Formula  System  Theory  Remark  Result
CCC dissociation into C2 and atomic C on the Al-terminated (001) surface of θ-CuAl₂  -  harmonic transition-state theory on RPBE//rev-vdW-DF2  the surface itself rearranges; a much lower path may exist  200 °C forward rate constant, log10(k/s⁻¹) -1.3; 300 °C forward rate constant, log10(k/s⁻¹) 1.3; 400 °C forward rate constant, log10(k/s⁻¹) 3.0; lg(k_rev/s⁻¹) at 300 °C, site-normalised, unit coverages 2.2
layered hexagonal phase of Al₀.₆₇Sc₀.₃₃N with hafnium on 12.5% of the cation sites and a compensating cation-vacancy concentration of 4.17% of those sites, constrained to stay flat  stress-free, Al₂₄Sc₁₆Hf₆N₄₈ SQS supercell, one configuration  DFT (LDA)  not checked against measurements  energy relative to the wurtzite phase 10.5 meV per formula unit
amorphous 4:2:3 indium-gallium-zinc oxide  O atom (bonded to 3 In and 1 Zn at 1.99 to 2.26 Å), defect-free, melt-quenched sample 2  LAK on r2SCAN geometries  such values missed their lab check; a learned potential made the glass  ¹⁷O quadrupolar coupling constant C_Q 2.16 MHz
tetragonal P4mm KNbO₃(001) slab between two TiC(001) contacts held at the same potential  17 cation planes thick, ending in NbO2, rock-salt TiC strained to fit the film, abrupt single-domain model  r2SCAN+rVV10  the same calculation in HSE06 missed its lab check; the electrode is strained by up to 8.1%; sensitive to the k-mesh; carriers spilled into the film in r2SCAN+rVV10, so barriers and fields reflect a pinned band edge, not the interface  conduction-band offset from the electrode Fermi level (P away from the interface) -0.11 eV; electron barrier height for polarization directed toward the interface -0.44 eV; hole Schottky barrier height with polarization pointing away from the interface 2.09 eV; hole injection barrier at the electrode to which the polarization points 2.42 eV